Calculated properties

AgMg4V3O12 (space group No. 122), temperature: 300 by Boltzmann equation in the hybrid HSE06 => mean lattice thermal conductivity at 300 K by the Boltzmann equation in HSE06 2.66 W/(m K), lattice thermal conductivity in its worst direction at 300 K by the Boltzmann equation in HSE06 2.10 W/(m K), ratio of the best direction's lattice thermal conductivity to the worst's at 300 K by the Boltzmann equation in HSE06 1.40, mean width of the phonons, as a share of their frequency, in HSE06 at 300 K 2.7 %, share of the lattice thermal conductivity that is tunnelling between modes at 300 K by the Boltzmann equation in HSE06 30.40 %
Cs2YAlO4 (space group Pca21) by r2SCAN => formation energy -2.79 eV/atom